First-principles data

## Dy3GaO6 in Cmc2_1
DFT (r2SCAN) results
formation energy: -3.49 eV per atom

## Al3Ca3N5 in P-1
r2SCAN+rVV10 results
formation energy: -1.45 eV per atom

## KTl(CN)4 in I41/a
DFT (r2SCAN) results
formation energy: 0.34 eV per atom

## Mo2Be in I4/mcm
DFT (r2SCAN) results
formation energy: -0.09 eV per atom

## BiZrO4 in P-1
r2SCAN+rVV10 results
formation energy: -2.45 eV per atom

## Hf4N2Zn in Cmcm
DFT (r2SCAN) results
formation energy: -1.24 eV per atom

## Co3Nb2V in P6_3/mmc
DFT (r2SCAN) results
formation energy: -0.12 eV per atom

## CuMg3O4 in I4/mmm
DFT (r2SCAN) results
formation energy: -2.38 eV per atom

## CaAgZn in C2/m
DFT (r2SCAN) results
formation energy: -0.30 eV per atom

## Se4Zr5 in I4/m
DFT (r2SCAN) results
formation energy: -1.28 eV per atom

## AgAlPd2 in P4/mmm
DFT (r2SCAN) results
formation energy: -0.62 eV per atom

## Al2VO5 in Cmcm
r2SCAN+U results
formation energy: -3.01 eV per atom

## β-InSe in P63/mmc
optB86b-vdW results
formation energy: -0.48 eV per atom
measured: InSe (phase not stated): formation enthalpy = -118 kJ/mol (298.15 K)

## La2O7Pb4 in P-1
r2SCAN+rVV10 results
formation energy: -2.24 eV per atom

## CaGaP in Pnma
r2SCAN+rVV10 results
formation energy: -0.95 eV per atom

## In2Ge2O7 in Fd-3m
DFT (r2SCAN) results
formation energy: -1.84 eV per atom